Computed values

Q: What does r2SCAN give for helvine (Mn₄Be₃Si₃O₁₂S)?
A: The isotropic shear modulus is 46.4 GPa, the Young's modulus of a randomly oriented polycrystal is 124 GPa, the Poisson coefficient ν in the isotropic approximation is 0.331, the elastic stiffness coefficient c11 is 171 GPa, the elastic stiffness coefficient c12 is 97.9 GPa and the elastic stiffness coefficient c13 is 97.9 GPa.

Q: What does optB88-vdW give for NaInO₂ (sodium indate) (space group R3̄m, no. 166)?
A: The cell volume per atom is 12.6 Å³/atom.